According to ωB97M(2)//PBE0-D3(BJ), the gas-phase reaction SbH2(OEt) → SbH2(OH) + C2H4 (remark: not checked against measurements) has an enthalpy change of the reaction at 298 K of 65.4 kJ/mol.
According to scalar-relativistic MP2, an isolated pair of neutral Rh and Au atoms (lowest electronic state found, relative to the separate atoms) (remark: not checked against measurements) has a pair interaction energy at an interatomic distance of 1.5 Å of 27.21 eV, a pair interaction energy at an interatomic distance of 1.6 Å of 16.29 eV, a pair interaction energy at an interatomic distance of 1.8 Å of 5.048 eV, a pair interaction energy at an interatomic distance of 2 Å of 0.313 eV, a pair interaction energy at an interatomic distance of 2.2 Å of -1.781 eV and a pair interaction energy at an interatomic distance of 2.4 Å of -2.394 eV.
At the RPBE level, a coherent epitaxial Zr film on W(100) (remark: the same calculation in r2SCAN+rVV10 missed its lab check on wetting) shows a layer 1 addition energy per atom, relative to the equilibrium bulk metal (negative: wets) of -1.54 eV, a layer-resolved formation energy per atom, ML 2, relative to unstrained bulk metal of 0.19 eV, a layer-resolved formation energy per atom, ML 3, relative to unstrained bulk metal of 0.03 eV, a Δγ for the first monolayer, bulk-metal reference of -2.41 J/m² and a binding energy per atom of the first monolayer relative to free atoms (positive = bound) of 7.20 eV.
According to ωB97X-D3(BJ), gaseous RuCl2(NH2) (name: amidodichlororuthenium) has a zero-point vibrational energy of 0.784 eV, a lowest vibrational frequency in the harmonic approximation of 106 cm⁻¹ and a maximum harmonic vibrational wavenumber of 3622 cm⁻¹.
According to r2SCAN, an O atom (bonded to 1 In, 1 Ga and 1 Zn at 1.80 to 2.02 Å) in amorphous In-Ga-Zn oxide (In:Ga:Zn = 1:3:6) (defect-free, quenched sample 3) (remark: such values missed their lab check; a learned potential made the glass) has a C_Q (e²qQ/h) of ¹⁷O of 4.17 MHz and an asymmetry ηQ of the quadrupole coupling tensor of 0.33.
According to ωB97M-V/SMD//B3LYP-D4 with 12 explicit outer waters, the aqueous species Sc(H₂PO₄)(H₂O)₅²⁺ (octahedral, singlet, ligand bound by 1 phosphoryl O, protonated at phosphoryl O ×2; ligand, in any protonation state: phosphate) has an intrinsic atomic orbital charge summed over the explicit outer waters of 0.76 e.
At the r2SCAN on r2SCAN+rVV10 geometries level, a Si atom (bonded to 2 Cl, and to O of the surface) of intact adsorbed SiCl2 on SiO₂ (amorphous, 4.1 surface OH per nm²) (0.69 nm⁻² coverage) (remark: one small patch, and a learned potential made the glass; the surface is metastable, as it has a lower form; at best metastable, as a reacted form is lower) shows a Si Bader charge (ground state) of 1.55 e, a q_Bader(Si) with the core hole (hole charge included) of 1.53 e and an extra electrons in the adsorbate's Bader volumes with the core hole relative to the ground state (overestimate of charge transfer) of 0.26.
At the PBEsol on r2SCAN geometries level, the model's only W atom bonded to nine W, one Hf and one O in the electrode in a stack of W(110)–amorphous HfO₂–W(110) junction with O added at an areal density of 6.2 nm⁻² (remark: atoms' shifts narrowly missed their lab check; one small model of the interface; the stack has a lower, rebuilt form) shows a W 4f initial-state BE shift from the mean line within the electrode of -0.02 eV.
According to HSE06, Sn on Hf's site next to a vacancy of O in monoclinic HfO2 (P21/c) (charge -1, spin 1/2, on the O site with 3 Hf at a mean 2.08 Å, about C1 symmetry, nucleus: O with 3 Hf at 2.09 to 2.14 Å and 1 Sn at 2.44 Å, 2.44 Å from the atom with the most spin) has a ¹⁷O principal hyperfine coupling constant (smallest in magnitude) of -56.5 MHz, an intermediate-magnitude principal value of the ¹⁷O hyperfine tensor of -56.7 MHz, a principal component of A(¹⁷O) with the largest absolute value of -76.5 MHz and a core spin-polarisation contribution to A_iso(¹⁷O) of 4.42 MHz.
According to ωB97X-D3(BJ), gaseous Si(NH2)(OMe) (name: amido(methoxo)silicon) has a R_Si–N of 1.707 Å, a R_Si–O of 1.661 Å and a θ(N–Si–O) of 97 degrees.
According to PBEsol on r2SCAN geometries, Al substituting for Ir at the unstable stacking fault for 1/6[112̄] slip on (111) in Ir (Fm3̄m, cubic) (remark: not checked against measurements) has a segregation energy at the site closest to the fault plane (negative = bound) of -0.106 eV and an E_seg at the most stable site near the fault, negative for binding of -0.084 eV.
According to HSE06 ΔSCF on r2SCAN+rVV10 geometries, a C atom (in C2H3O2; bonded to 3 H and C) of reacted acetic acid (split into C2H3O2 (on In and Zn) and H (on O)) on pristine am-InGaZnO₄ surface (0.86 nm⁻² coverage) (remark: its lab check passed, but had no case like this; one small patch, and a learned potential made the glass; other products may be lower) has a C 1s binding energy (referenced to the vacuum level of the adsorbate-free surface, calibrated to one measured line) of 291.29 eV.
At the PBEsol on r2SCAN geometries level, interstitial Ru in amorphous La₂O₃ (EF − E_VBM = Eg/2) (remark: not checked against measurements; a learned potential made the glass; this method may prefer other sites) shows a most stable charge state of 2 e.
At the CCSD(T)//ωB97X-D3(BJ) level, the gas-phase dissociation SnMe2(vinyl) → SnMe(vinyl) + CH3 (remark: not checked against measurements) shows a D_0 of 1.58 eV.
According to scalar-relativistic r2SCAN, an isolated pair of neutral V and Cs atoms (lowest electronic state found, relative to the separate atoms) (remark: not checked against measurements) has a pair interaction energy at an interatomic distance of 0.3 Å of 7973.6 eV, a pair interaction energy at an interatomic distance of 0.35 Å of 5394.8 eV, a pair interaction energy at an interatomic distance of 0.4 Å of 3806.2 eV, a pair interaction energy at an interatomic distance of 0.45 Å of 2760.9 eV, a pair interaction energy at an interatomic distance of 0.5 Å of 2011.3 eV and a pair interaction energy at an interatomic distance of 0.6 Å of 1095.9 eV.
According to PBE0-D3(BJ)/SMD//B3LYP-D4, the aqueous cleavage of the Ga-N bond of [Ga(OH)3-NH2]⁻ (a cluster model of GaN in an alkali) by HF with H3O⁺ (3 further explicit waters, etchant at 1 mol/L, its parts already together, a path on which the metal first binds the new group) (remark: this method missed its lab check; the change with temperature is unreliable; the metal has fewer neighbors than in many solids, so may react far more easily than its film; the metal may hold too few waters; ωB97M-V's barriers on metals are below measured ones) has a log10 of the Eyring rate constant per bond (s⁻¹) at 80 °C and 1 M preassociated etchant of 7.0.